{"compound": "Ba2NpAmO6 (barium neptunium americium oxide)", "space_group": "Fm-3m, No. 225", "method": "DFT-r2SCAN", "effective mass of electrons [m_0]": 6.10}
{"compound": "Ba2CuAu3 intermetallic", "space_group": "Fmmm, No. 69", "method": "DFT-r2SCAN", "C44 [GPa]": 18.3, "C55 [GPa]": 22.6, "C66 [GPa]": 23.1}